Simulation summary

Compound; Symmetry; System; Method; Remark; ΔH_f [eV atom⁻¹]; measured
manganese iron oxide Mn₇Fe₂O₆; C2/m; -; HSE06; doubtful: the run may have ended in a false, metastable or unconverged electronic or spin state; -1.14; -
Ti₄Ge₃O; Cmmm; -; BLYP; doubtful: it includes the strain energy of another functional's geometry; -0.74; -
In2AsSb; P4/nmm; started as P4/nmm; HSE06; doubtful: it includes the strain energy of another functional's geometry; -0.03; -
CuNa₅O₂Te; P4/mmm; -; PBEsol; -; -1.08; -
Hg₂Cd₂Se₃Te; R3m; -; PBEsol; -; -0.35; -
BaSiP₂O₈; C2/m; -; r²SCAN; -; -2.88; -
copper zinc yttrium sulfide Cu₂ZnY₂S₅; Cm; -; WC; doubtful: it includes the strain energy of another functional's geometry; -1.13; -
intermetallic Hf₃CoBi; P2₁/m; -; LDA; doubtful: it includes the strain energy of another functional's geometry; -0.30; -
In₂B₂Al₃Sb₇; R3m; -; PBEsol; -; 0.23; -
tantalum titanium carbide TaTi₅C₄; P3m1; -; r2SCAN+D3(BJ)-ATM; -; -0.81; -
zirconium tin sulfide ZrSn₂S₆; R-3; -; PET-OMAD-S (machine-learned potential); doubtful: it includes the strain energy of another functional's geometry; -0.76; -
InAlCl6; C2; -; PBEsol+D3(BJ); -; -1.48; -
intermetallic FeCu₉Zn₂; P4/mmm; -; r²SCAN; doubtful: it includes the strain energy of another functional's geometry; 0.02; -
Mn2Ru5Co; P3m1; -; SevenNet-l3i5 (machine-learned potential); -; 0.07; -
GeO₂; C2/m; -; r²SCAN; -; -1.70; GeO2 (phase not stated): formation enthalpy -538 kJ/mol (298 K)
intermetallic Hf₂Mn₃Ni; R-3m; -; PBEsol; -; -0.35; -
intermetallic Lu₄ScCd₅; P4/mmm; -; r²SCAN; -; -0.34; -
iron tin lead oxide FeSnPb₂O₆; R-3; R-3 configuration, 0% heteroatomic pairs; HSE06; doubtful: it includes the strain energy of another functional's geometry; -1.26; -
gold silver antimonide Au₂AgSb; P4/mmm; -; SCAN; doubtful: it includes the strain energy of another functional's geometry; 0.02; -
ordered LaAs₀.₈P₀.₂; I4/mmm; -; SCAN+rVV10; -; -1.77; -
iridium antimonide IrSb; F-43m; -; r2SCAN+SOC; -; 0.19; -
magnesium titanium fluoride MgTiF₆; R-3; -; vdW-DF3-opt1; -; -3.62; -
Mn2Se3; P21/m; -; r²SCAN; -; -0.76; -
cesium oxide Cs₂O; Pnma; -; PBEsol; -; -0.99; Cs2O (R-3m): formation enthalpy -82.7 kcal/mol (298 K)
LaTeF; P4/nmm; -; PBEsol; -; -2.73; -
CuSrSCl; P4/nmm; -; HSE06; -; -1.51; -
intermetallic Sc₂NiCu₂; I4/mmm; -; HSE06; -; -0.35; -
Al₇As₃Sb₄; R3; -; PBEsol; -; -0.23; -
copper silver selenide Cu₅AgSe; P4/mmm; -; HSE06; -; 0.02; -
InGa3PSb3; Pmm2; -; vdW-DF-C09; -; -0.11; -
intermetallic Ni₂CuIn; P4/mmm; -; LDA; -; -0.11; -
Lu3ZnN; P4/mmm; -; WC; -; -0.90; -